Calculations on HfTiMo2O10 [P-1, #2] with r2SCAN meta-GGA yield a longest distance from Hf to its first shell of neighbours of 2.129 Å.
With r2SCAN+D3(BJ), we obtain for Hf2STe3 [C2/m, #12] ((100) biaxial strain, ε = +1%) (remark: doubtful: the result may have an error that comes from the set-up or the analysis) a longest distance from Hf to its first shell of neighbours of 2.922 Å.
Calculations on HfTe5 (hafnium pentatelluride) [Cmcm, #63] with r2SCAN+D3(BJ) yield a longest distance from Hf to its first shell of neighbours of 2.974 Å.
With r2SCAN meta-GGA, we obtain for HfRh5 [Cmmm, #65] (pressure: 8 GPa) a longest distance from Hf to its first shell of neighbours of 2.760 Å and a change in volume of -2.929 %.
Calculations on Ti12HfIn3 [Imm2, #44] with r2SCAN meta-GGA yield a longest distance from Hf to its first shell of neighbours of 2.980 Å.
Calculations on HfZrNi2Au [Cmmm, #65] ((001) biaxial strain, ε = +1%) with r2SCAN meta-GGA yield a longest distance from Hf to its first shell of neighbours of 2.659 Å and a strain normal to the (001) plane of -1.035 %.
With r2SCAN meta-GGA, we obtain for Hf7AlC2N2 [Pmm2, #25] (pressure: 16 GPa) a longest distance from Hf to its first shell of neighbours of 2.311 Å and a change in volume of -6.963 %.
Calculations on HfZr2TiTe8 [P2/m, #10] (pressure: 4 GPa) with r2SCAN+D3(BJ) yield a longest distance from Hf to its first shell of neighbours of 2.827 Å and a change in volume of -9.783 %.